| crystal | symmetry | case | functional | remark | formation energy per atom [eV/atom] |
|---|---|---|---|---|---|
| vacancy-ordered double perovskite Cs₂HfCl₆ | - | - | r²SCAN+rVV10 | doubtful: it includes the strain energy of another functional's geometry | -2.41 |
| NbS₂ | - | two-dimensional crystal | DFT (PBEsol) | - | -1.12 |
| In₄Ga₂Sb₃As₃ | Cm, no. 8 | - | PBEsol+D3(BJ) | doubtful: it includes the strain energy of another functional's geometry | -0.06 |
| Pd₂Pb₃ | P3̄m1, no. 164 | - | LAK | doubtful: it includes the strain energy of another functional's geometry | -0.02 |
| RuPd | P4/mmm | - | DFT (PBEsol) | doubtful: it includes the strain energy of another functional's geometry | 0.27 |
| Ti₃V₂N₅ | R3̄m, no. 166 | - | PET-OMAD-S (machine-learned potential) | - | -1.65 |
| RuNiSi4 | R-3m | - | DFT (PBE) | - | -0.28 |
| WMoCo5Ir | Amm2 | - | DFT (PBEsol) | - | -0.15 |
| ordered WSe₀.₅Te₁.₅ | Pm, no. 6 | - | r²SCAN+D3(BJ) | - | -0.21 |
| Mo₉PtNiCu | P4mm, no. 99 | - | DFT-LDA | doubtful: it includes the strain energy of another functional's geometry | 0.06 |
| ordered Hg₀.₅Zn₀.₅O | R3m, no. 160 | - | DFT-LDA | doubtful: it includes the strain energy of another functional's geometry | -0.97 |
| PtSiCSn | P3m1 | - | rVV10 | - | 0.17 |